First-principles data

Ti2MnPt2CuGa2 (P-4m2) by MACE-MPA-0 (machine-learned potential) -> K$_{0}$ 149 GPa
triclinic C$_{4}$H$_{5}$N$_{3}$O$_{2}$ (No. 1), 4 GPa by MVS -> computed bandgap energy 2.4 eV
Ba2Pd6GeAs (R-3m) by DFT-HSE06 -> formation energy from the elements -0.8 eV/atom
MnPd2Al4 (R-3m) by r2SCAN+rVV10 (remark: doubtful) -> formation energy from the elements -0.6 eV/atom
rhombohedral RbCrSe$_{2}$ (No. 166) by DFT (LDA) -> largest local spin magnetic moment μ$_{spin}$ 2.976 μB
C20H8N2S4 (P21/c), at 0.5 GPa by HSE06+D3 -> longest H–neighbour distance in the first coordination sphere 1.081 Å, volume strain ε$_{V}$ -3.908 %
orthorhombic VCr$_{2}$GaB$_{4}$ (No. 47) by DFT-PBEsol -> θ$_{D}$ from elastic constants 795.2 K
orthorhombic CuCd$_{2}$GaS$_{4}$ (No. 31) by evGW@r2SCAN -> computed bandgap energy 1.6 eV